Simulation summary

## Hf2 Se4 Sn1 Te2 (C2/m)
DFT-LDA results
remark: doubtful: it includes the strain energy of another functional's geometry
Hf3Se4Te2–Sn3Se4Te2 mixing energy (C2/m endmembers as reference): 53.91 meV per atom